First-principles data

Task: estimate the vdW-DF3-opt2 result for SnCd3SeTe3 (space group #160) (using the SnGe3SeTe3 cell parameters).
Answer: density of states within about 0.2 eV of the Fermi level 0.161 states/eV per atom

Task: estimate the HSE06 hybrid DFT result for YInGaAlSb4 (space group Pm).
Answer: calculated smallest direct gap 0.924 eV and hole mass (harmonic mean over directions) 0.715 m_e

Q: What does evGW0@r2SCAN give for MgY2SnN4 (space group #121)?
A: The calculated band gap is 2.05 eV.

Task: estimate the PET-MAD-S 1.6 (machine-learned potential) result for Cd2Zn4S5Se (space group #160).
Answer: volume 21.9 Å³/atom

Task: estimate the HSE06 hybrid DFT result for PtZnIn (space group #216).
Answer: lowest optical phonon at the zone centre (negative if imaginary) 132.3 cm⁻¹

Q: What does vdW-DF2 give for MgPb4SSe4 (space group R3m)?
A: The hole mass (harmonic mean over directions) is 0.861 m_e.

Task: estimate the DFT (PBEsol) result for Na4Li2PSb (space group #38).
Answer: transverse speed of sound in a polycrystal 2.448 km/s and elastic Debye temperature 282.1 K

Task: estimate the OFR2 result for Pt5AlP (space group #123).
Answer: volume 14.8 Å³/atom

Task: estimate the GW (G0W0@r2SCAN) result for CuAlSTe (space group #9) (+3% (001) biaxial strain).
Answer: calculated smallest direct gap 2.066 eV

Task: estimate the PET-MAD-S 1.6 (machine-learned potential) result for Zn3Cd3SeTe5 (space group #156).
Answer: volume 30.8 Å³/atom

Task: estimate the DFT (PBEsol) result for LiBa2AgAs2 (space group #187) (remark: doubtful: two programs disagree under PBEsol).
Answer: mean lattice thermal conductivity at 300 K 2.146 W/(m K), lattice thermal conductivity across the c axis at 300 K 2.457 W/(m K), lattice thermal conductivity along the c axis at 300 K 1.522 W/(m K) and mean lattice thermal conductivity at 300 K with a single isotope of each element 2.156 W/(m K)

Q: What does PET-OMat-S (machine-learned potential) give for Zn7Rh (space group #225)?
A: The shear modulus (Hill average) is 34.57 GPa, the Young's modulus (Hill average) is 93.59 GPa, the elastic constant C11 is 131.1 GPa, the elastic constant C12 is 94.29 GPa, the elastic constant C44 is 52.65 GPa and the Poisson's ratio (Hill average) is 0.354.